PET-OMat-S (machine-learned potential) gives Ti2Fe2RhCuAl2 [P-4m2] a volume of 13.1 Å³/atom.

SOGGA gives Ir2CoPdSi2 [P3m1] (-3% biaxial strain in the (0001) plane) a volume of 12.6 Å³/atom.

DFT (PBEsol) gives Cd7S2Se2Te3 [R3m] a volume of 29.7 Å³/atom.

DFT (PBEsol) predicts that As3AuO6 [C2/m] (at a pressure of 2 GPa) has a volume of 13.2 Å³/atom.